- amorphous InGaZnO4 (a-InGaZnO4), O atom (bonded to 1 In, 2 Ga and 1 Zn; 2.71 Å from the defect) at an O vacancy (charge 0; the missing O was bonded to 3 In and 1 Ga; nearest metals Ga at 1.8 Å, In at 2.0 Å, In at 2.3 Å, In at 2.6 Å and Ga at 3.6 Å): HSE06 on r2SCAN geometries (remark: such values missed their lab check; a learned potential made the glass; it may ionize in a larger cell) NQCC C_Q for ¹⁷O -2.03 MHz
- non-crystalline In–Ga–Zn oxide with [In]:[Ga]:[Zn] = 4:2:3, O atom (bonded to 1 In, 1 Ga and 2 Zn; 2.77 Å from the defect) at an O vacancy holding one H (charge +1; as H on metal; the missing O was bonded to 1 In, 1 Ga and 2 Zn; nearest metals Zn at 1.9 Å, Zn at 2.0 Å, Ga at 2.9 Å, Ga at 3.0 Å and In at 3.7 Å): HSE06 on r2SCAN geometries (remark: such values missed their lab check; a learned potential made the glass; includes a lasting rearrangement of the glass) NQCC C_Q for ¹⁷O 3.39 MHz
- non-crystalline In–Ga–Zn oxide with [In]:[Ga]:[Zn] = 3:1:2, O atom (bonded to 3 In and 1 Zn; 3.55 Å from the defect) at interstitial H (charge -1; as a hydroxyl; nearest metals Zn at 2.5 Å, Ga at 2.9 Å, In at 2.9 Å, Ga at 2.9 Å and In at 3.0 Å): DFT-r2SCAN (remark: such values missed their lab check; a learned potential made the glass; it may ionize in a larger cell; metals trap two of the electrons, and in HSE06 such forms are almost never as stable as charge +1) NQCC C_Q for ¹⁷O 1.99 MHz, electric-field-gradient (EFG) asymmetry η 0.62
- amorphous In2O3 (a-In2O3), O atom (bonded to 3 In at 2.09 to 2.13 Å), defect-free quenched configuration #2: DFT-r2SCAN (remark: such values missed their lab check; a learned potential made the glass) NQCC C_Q for ¹⁷O 4.63 MHz, electric-field-gradient (EFG) asymmetry η 0.45